First-principles data

Compound  Symmetry  Method  Remark  E_form [eV per atom]
GePtRuSi  Pm  PBE  -  -0.50
Zr8Mo4CN3  P-3m1  r2SCAN  -  -0.61
MoO₆Te  Cmmm  r2SCAN  -  -1.43
Bi₂I₃P₃Sb₂  Cm  LDA  doubtful: it includes the strain energy of another functional's geometry  0.01